First-principles data

formula  space group  case  theory  mean Cu 2p3/2 core-level shift due to screening [eV]
rhombohedral Cu$_3$SrTe$_3$  R3m  element: Cu  DFT (r2SCAN)  0.42